{"formula": "ZnS", "sg": "F4̄3m", "case": "coherent (111) twin boundary, rotational twin, periodic images 34 Å apart", "xc": "r2SCAN meta-GGA", "remark": "not checked against measurements; a shift away from the gap comes only from the repetition", "computed band gap reduction [eV]": -0.005, "ΔE_VBM (E_VBM minus that of the perfect crystal) [eV]": 0.002, "conduction-band-edge shift with respect to the defect-free crystal, ΔE_CBM [eV]": 0.008}